{"compound": "TiIrGe", "space_group": "P-6m2", "method": "LDA", "ΔE_f [eV/atom]": -0.75}